Within DFT (PBEsol), Rh4ScSi2 [P42/mnm, #136] is found to have a total magnetic moment per atom of 0.0 μB per atom.
Within hybrid DFT (HSE06), β-sodium gallate is found to have a calculated Eg (direct) of 4.69 eV.